{"formula": "a-Si3N4 with 4.3 NH2/nm² and 4.3 NH/nm²", "case": "reaction W(CO)6 → W(CO)5* + CO, simulation cell cross-section 1.16 nm²", "xc": "r²SCAN+rVV10", "remark": "one patch of a glass that a learned potential made; the slab has a lower form", "Bader charge of the reacting N atom at the transition state [e]": -1.53, "Bader charge of the reacting W atom at the transition state [e]": 1.67, "Bader charge of the reacting C atom at the transition state [e]": 1.07}